Computed values

Formula, Symmetry, Theory, Result
Ba2PbTe3, P-3m1, PET-OMat-S (machine-learned potential), formation energy per atom -1.3 eV/atom
Y3Ga2PbGe, Cm, PET-OMAD-S (machine-learned potential), G_VRH 34.60 GPa; E_VRH 88.47 GPa; Hill-averaged Poisson ratio 0.278; polycrystalline longitudinal sound velocity 3.999 km s⁻¹; polycrystalline shear wave velocity 2.216 km s⁻¹; Debye temperature from elastic constants 258.1 K